DFT results

* MoRh₄Pt₄ intermetallic (I4/mmm, no. 139), (100) facet, 4.1 Å film: DFT-PBEsol D(E) averaged from about 0.2 eV below to about 0.2 eV above EF 1.917 states/eV per atom
* Zr₂Rh₂Au intermetallic (P4/mbm, no. 127), (100) facet, 3.7 Å film: optB86b-vdW (remark: doubtful: it includes the strain energy of another functional's geometry) γ_surf 2.0 J/m²